Computed values

crystal; space group; case; method; remark; result
Hf₅ZrN₅; C2/m; Clᵢ; r²SCAN; with one N atom pushed out of its site; relaxation volume of one Cl interstitial 12.1 Å³
CoAl3; C2/m; interstitial Cl; r²SCAN; -; "relaxation volume of one Cl interstitial 9.7 Å³; change in total magnetic moment of the cell on adding one Cl atom 0.00 μB"
Mg4Te3S; Pmm2; interstitial Cl; r2SCAN+rVV10; -; "relaxation volume of one Cl interstitial 18.3 Å³; change in total magnetic moment of the cell on adding one Cl atom 0.00 μB"
ThUCu4Si4; P4/mmm; interstitial Cl; r²SCAN; -; "relaxation volume of one Cl interstitial 27.5 Å³; change in total magnetic moment of the cell on adding one Cl atom 16.62 μB"